{"formula": "Lu3ScSe3O4", "sg": "Amm2", "xc": "GGA-PBEsol", "energy of formation [eV per atom]": -2.79}
{"formula": "Rb2H2Te", "sg": "C2/c", "xc": "GGA-PBEsol", "energy of formation [eV per atom]": -0.60}
{"formula": "AgInTeSe", "sg": "I212121", "xc": "SevenNet-0 (machine-learned potential)", "energy of formation [eV per atom]": -0.36}
{"formula": "ZnSbP", "sg": "P3m1", "xc": "HSE", "remark": "doubtful: it includes the strain energy of another functional's geometry", "energy of formation [eV per atom]": 0.16}